First-principles data

According to CCSD(T)//ωB97X-D3(BJ), cleavage of the SiH–H bond in gas-phase SiH₂ (remark: not checked against measurements) has a bond dissociation energy at 0 K of 3.24 eV.
According to r2SCAN-D4//ωB97X-D3(BJ), the gas-phase dissociation Mo(NtBu)(OH)2 → Mo(NtBu)(OH) + OH (remark: not checked against measurements; a ground state's spin is unsure) has a bond dissociation energy at 0 K of 4.10 eV.
At the r2SCAN-D4//ωB97X-D3(BJ) level, cleavage of the SiH₂–H bond in gas-phase SiH₃ (remark: not checked against measurements) shows a bond dissociation energy at 0 K of 3.22 eV.
At the B2GP-PLYP-D3(BJ)//ωB97X-D3(BJ) level, cleavage of the MoBr(CO)₄–Br bond in gas-phase MoBr₂(CO)₄ (remark: not checked against measurements) shows a bond dissociation energy at 0 K of 2.48 eV.
According to B2GP-PLYP-D3(BJ)//ωB97X-D3(BJ), cleavage of the PbO–F bond in gas-phase PbOF (remark: not checked against measurements) has a bond dissociation energy at 0 K of 2.51 eV.
At the ωB97M-V//ωB97X-D3(BJ) level, cleavage of the NbI–I bond in gas-phase NbI₂ (remark: not checked against measurements; includes a large, rough spin-orbit shift) shows a bond dissociation energy at 0 K of 3.37 eV.
According to r2SCAN-D4//ωB97X-D3(BJ), the gas-phase dissociation PH2Ph → PH2 + Ph (remark: not checked against measurements) has a bond dissociation energy at 0 K of 3.20 eV.
According to CCSD(T)//ωB97X-D3(BJ), cleavage of the OsI₂–I bond in gas-phase OsI₃ (remark: not checked against measurements) has a bond dissociation energy at 0 K of 2.03 eV.
At the r2SCAN-D4//ωB97X-D3(BJ) level, the gas-phase dissociation Ru(EtCp)(CO) → Ru(CO) + EtCp (remark: not checked against measurements) shows a bond dissociation energy at 0 K of 3.51 eV.
According to r2SCAN-D4//ωB97X-D3(BJ), the gas-phase dissociation TaI4 → TaI3 + I (remark: not checked against measurements; includes a large, rough spin-orbit shift; a ground state's spin is unsure) has a bond dissociation energy at 0 K of 3.16 eV.
According to r2SCAN-D4//ωB97X-D3(BJ), cleavage of the SnH₂Br–Br bond in gas-phase SnH₂Br₂ (remark: not checked against measurements) has a bond dissociation energy at 0 K of 3.29 eV.
According to CCSD(T)//ωB97X-D3(BJ), cleavage of the IrOBr₂–Br bond in gas-phase IrOBr₃ (remark: not checked against measurements; some of this molecule's thresholds have a large triples correction) has a bond dissociation energy at 0 K of 1.76 eV.